## MgLa2GeO6 in C2/m
MS1 results
m_e*: 0.69 m₀